Computed values

adsorbate-free Ir(111), Si atom (in SiH; bonded to H, and to 3 Ir of the surface) of reacted SiH3 (split into SiH (on Ir) and 2 × H (on Ir)), coverage 0.98 per nm² by r2SCAN+rVV10 (remark: other products may be lower) → bond length Si-H 1.48 Å, shortest bond length Si-Ir (to the surface) 2.28 Å, longest bond length Si-Ir (to the surface) 2.33 Å, height above the adsorbate-free surface's top heavy atom 1.7 Å
reaction Al(N(CH3)2)3Cl* → Al(N(CH3)2)2Cl* + N(CH3)2* on Al-terminated θ-CuAl2(001) by harmonic transition-state theory on RPBE//rev-vdW-DF2 → log10 of the forward rate constant in s⁻¹ (200 °C) 7.6, log10 of the forward rate constant in s⁻¹ (300 °C) 8.4, log10 of the forward rate constant in s⁻¹ (400 °C) 9.1, log10 of the backward rate constant in s⁻¹ (300 °C, per site at unit coverages) 4.0
the aqueous oxidation of the Si-H bond of Si(GeH3)F2-H (a cluster model of SiGe) by peracetic acid, 3 further explicit waters, etchant at 1 mol/L, multistep oxidation by PBE0-D3(BJ)/SMD//B3LYP-D4 (remark: this method missed its lab check) → Gibbs energy of the reactant complex relative to the separated reactants (25 °C) 26.0 kJ/mol, Gibbs energy of the first transition state relative to the separated reactants (Si-O forms and H transfer, 25 °C) 28.9 kJ/mol, Gibbs energy of the intermediate relative to the separated reactants (adduct, 25 °C) 31.0 kJ/mol, Gibbs energy of the second transition state relative to the separated reactants (H-O forms, Si-H breaks, O-O breaks and H transfer, 25 °C) 57.3 kJ/mol, Gibbs energy of the product complex relative to the separated reactants (25 °C) -435.8 kJ/mol
otherwise bare GaN(101̄0) surface under −3.0% biaxial strain, reaction NH3(g) + CH3* → NH2* + CH4(g) (exchange with a surface group; the molecule's H atom bonds to the surface group's C atom, and the rest of the molecule stays on the surface) at a surface Ga atom, a neighbouring N bears H, 1.24 nm² cell by transition-state theory on r2SCAN+rVV10 (remark: not checked against measurements) → log10 of the rate of crossing the barrier in s⁻¹ (from the gas at 1 Torr, per free site, 700 °C) 2.9, log10 of the rate of crossing the barrier in s⁻¹ (from the gas at 1 Torr, per free site, 900 °C) 2.8, log10 of the rate of crossing the barrier in s⁻¹ (from the gas at 1 Torr, per free site, 1100 °C) 2.8, log10 of the rate constant of crossing the barrier in s⁻¹ (from the adsorbed state, 700 °C) 5.4, log10 of the rate constant of crossing the barrier in s⁻¹ (from the adsorbed state, 900 °C) 6.8, log10 of the rate constant of crossing the barrier in s⁻¹ (from the adsorbed state, 1100 °C) 7.7
amorphous SiO₂ surface with an OH density of 4.1 nm⁻², pentakis(dimethylamido)tantalum adsorbed on a full inhibitor layer of (dimethylamino)trimethylsilane (bound by SiMe3(NMe2) + H* → SiC3H9* + C2H7N; 2.8 per nm²), 1.45 nm² cell by HSE06-D3(BJ)//r2SCAN+rVV10 (remark: not checked against measurements; one patch of a glass that a learned potential made; the slab has a lower form) → molecular adsorption energy (negative if bound) -0.72 eV
Cl on O's site in amorphous In-Ga-Zn oxide (In:Ga:Zn = 1:3:6), Fermi level at the conduction band minimum, against ½Cl2 and ½O2 by r2SCAN meta-GGA (remark: a learned potential made the glass; not checked against measurements) → standard deviation over sites of the formation energy (charge +1) 0.69 eV
clean RuAl(110), etch step Cl2(g) → 2 Cl (each on 1 Al and 2 Ru) (Cl2 breaking its Cl-Cl bond), 1.00 nm² cell by rev-vdW-DF2//r2SCAN+rVV10 (remark: not checked against measurements; its electronic state is in doubt; r2SCAN+rVV10's magnetism here may be an artefact) → reaction energy (from the separated reactants to the product) -4.41 eV
amorphous InGaZnO4, reaction Zn-O + H2O → Zn-OH + H-O of one molecule with one Zn-O bond, at the bond with the lowest transition state found by r2SCAN on r2SCAN+rVV10 geometries (remark: barely checked against measurements; a learned potential made the glass; probably about 0.2 eV too low, to judge by coupled cluster on molecules; the search is unsure in glasses with a metal; the molecule may have easier ways to react; the attacked bond doesn't fully break; includes the molecule's move from another atom, where it may react more easily) → activation barrier (from the molecule's lowest state beside the bond) 0.28 eV
α-Al2O3 (R-3c), Se on O's site, net spin 1 μB at charge +3 and 0 μB at charge +2, in a metastable form at charge +3 and +2 by DD-r2SCAN (remark: one charge is never the lowest (negative U); one vibration describes it poorly; other motions may carry the capture; such barriers missed their lab check, and real ones can be far lower) → Marcus capture barrier (hole capture at charge +2) 0.18 eV
transition state 1 of the Si(NHSiH₃)₂(NH₂)-NH₂ + OH⁻ reaction in water (Si-N cleavage, silicon nitride cluster model), 3 further explicit waters, etchant at 1 mol/L, associative path; at this point: Si-O forms by B3LYP-D4/C-PCM → Si-N distance (bond to the leaving group) 1.754 Å, magnitude of the imaginary frequency 134 cm-1, Si-O distance (forming bond) 2.524 Å, angle between the forming bond and the bond to the leaving group 78 degrees
As2Se3 (C2/m), Hf on As's site, on the 4i site with 6 Se neighbours at a mean 2.68 Å by DD-RSH-CAM (remark: this method missed its lab check) → highest stable charge 1 e, lowest stable charge -1 e
Hf₀.₅Zr₀.₅O₂ (polar orthorhombic Pca2₁) doped with Eu on 6.25% of the cation sublattice and charge-balanced by vacancies on 1.56% of O sites, stress-free, one quasi-random Hf15Zr15Eu2O63 cell, single domain, axis 1 the long one and 3 along the polarization as counted from fluorite by r2SCAN meta-GGA (remark: not checked against measurements) → elastic constant C44 85 GPa, elastic constant C55 76 GPa, elastic constant C66 112 GPa
dissociation of adsorbed C₂H₄ into adsorbed CH₂CH and H on W(110) by r2SCAN+rVV10//rev-vdW-DF2 (remark: the same calculation in rev-vdW-DF2 missed its lab check) → activation barrier from the adsorbed reactant 0.33 eV, energy of the transition state relative to the gas-phase reactant -1.91 eV
coherently strained Ag film on clean W-terminated WC(0001) by r2SCAN+rVV10 → biaxial misfit strain (positive if stretched) (against its own fcc (111)) 0.8 %
gaseous Ti(NCO)(OMe)3⁺, doublet, cation of: (isocyanato)trimethoxotitanium by ωB97X-D3(BJ) → largest O-Ti-O angle 115 degrees
interstitial O in amorphous In-Ga-O with an In/Ga atomic ratio of 3/1, at a site where it rests at charge 0 as a peroxide ion, with O bonded to Ga at 1.90 Å, In at 2.24 Å, In at 2.45 Å, and O bonded to In at 2.18 Å, In at 2.28 Å by r2SCAN meta-GGA (remark: a learned potential made the glass; not checked against measurements, and a related check on crystals missed; one site in one model) → transition level above valence band (0/-2) 0.80 eV